compound  space group  case  functional  remark  result
gas-phase ion-pair formation e⁻ + NbF5(OMe2) → NbF4(OMe2)⁺ + F⁻ + e⁻  -  -  r2SCAN-D4//ωB97X-D3(BJ)  not checked against measurements  0 K thermochemical threshold energy 9.09 eV
α-aluminium oxide  R3̄c  substitutional F impurity at the O site complexed with a substitutional C impurity at the Al site (F_O–C_Al), charge +1, spin 1/2, about C1 symmetry, nucleus: O with 1 C at 1.40 Å and 3 Al at 1.98 to 2.19 Å, 1.4 Å from the atom with the most spin  HSE06  -  ¹⁷O HFC principal value Aii (lowest in magnitude) -1.82 MHz; ¹⁷O A-tensor eigenvalue of intermediate magnitude -4.68 MHz; largest-magnitude principal value of the ¹⁷O hyperfine tensor -42.9 MHz; core-polarisation term of the isotropic ¹⁷O HFCC 7.76 MHz
thermal ALD of ZrSi2 on Si-terminated ZrSi2(021) (axes c < a < b) from Zr(CH3)2Cp2, then SiH3N(CH3)2  -  doses: 10 Pa for 2 s then 100 Pa for 10 s, with 5 s purges  a mean-field microkinetic model on optB88-vdW//rev-vdW-DF2 (worse than guessing on published processes)  this model missed its lab check; the model has no sink for the precursor's carbon, so any that stays limits growth; saturation is unsure, as dense layers rebuild the surface; no growth of ZrSi2, with solid SiC favoured; that may be false, as this functional puts deposition too far uphill  net per-cycle Si growth at 100 °C 0.00 atoms/nm²; net per-cycle Zr growth at 100 °C 0.00 atoms/nm²
an N vacancy with added 2 H near the interface of Si3N4 on the polar faces of GaN  -  1.4 Å into the amorphous Si3N4 from interface 2, the N face, (000-1), of GaN against Si3N4  TASK  one site in one model; shallow levels aren't counted; the passivant doesn't stay bonded at the defect  preferred charge state in the p-type limit (Fermi level at the GaN VBM) 3 e; lowest-energy charge state with the Fermi level at the GaN CBM 1 e